Computed values

Q: What does G0W0 from r2SCAN give for hexagonal InHf<sub>3</sub>N<sub>2</sub> (P6<sub>3</sub>/mmc)?
A: The G0W0 electron lifetime at 2 eV is 8.9 fs, the inelastic mean free path (IMFP) of 2 eV electrons from G₀W₀ is 4.4 nm, the inelastic mean free path (IMFP) of 5 eV electrons from G₀W₀ is 0.7 nm, the hot-hole lifetime at 2 eV (G0W0) is 4.6 fs and the hole λ<sub>inel</sub> (2 eV, G₀W₀) is 2.2 nm.

Task: estimate the G0W0 from r2SCAN result for tetragonal La<sub>5</sub>IrS<sub>4</sub> (I4/m).
Answer: G0W0 electron lifetime at 2 eV 6.7 fs, inelastic mean free path (IMFP) of 2 eV electrons from G₀W₀ 0.3 nm, inelastic mean free path (IMFP) of 5 eV electrons from G₀W₀ 0.4 nm, hot-hole lifetime at 2 eV (G0W0) 7.2 fs and hole λ<sub>inel</sub> (2 eV, G₀W₀) 1.52 nm